First-principles data

NaBiSe₂ (space group I4₁/amd, tetragonal) / HSE06 / least vertical distance from the electrons' band to the next, near its edge, in HSE06, up to 5 eV: 0.30 eV
spinel CdAl₂O₄ / HSE06 / least vertical distance from the electrons' band to the next, near its edge, in HSE06, up to 5 eV: 4.09 eV